Calculated properties

Calculations on YAg2GaS4 (I-4) with HSE12s yield a bulk modulus K of 56 GPa.

Calculations on tetragonal GdCuMnGe$_{2}$ (I-4m2) ((100) plane strained biaxially by -3.6%) with DFT-PBEsol yield a lattice constant c of 10.10 Å, a crystal density of 8.679 g/cm^3, an average nearest-neighbor distance of 2.510 Å, a distance from copper to the closest atom in its first coordination shell of 2.366 Å, a distance from Cu to its farthest first-shell neighbor of 2.411 Å and a lattice strain Δd/d$_{0}$ of the (100) planes of 3.021 %.